Within PBEsol, BaTiO3 (perovskite, 8 f.u. cell, 4 Na in place of Ba, 4 Ta in place of Ti) (one quasi-random cell, stress-free) (remark: not checked against measurements) is found to have a ΔE vs. 0.5 BaTiO3 (perovskite) + 0.5 NaTaO3 (perovskite) of 108.4 meV per formula unit.